Formula	Theory	Remark	Material density [g/cm³]	Modulus of elasticity [GPa]	Average cation coordination number	Average bond length [Å]	Formation energy [eV/atom]
non-crystalline Hf0.67Si0.21Al0.12O1.29N0.43	r2SCAN+rVV10	a learned potential made the glass	7.619	140	5.37	2.020	-2.97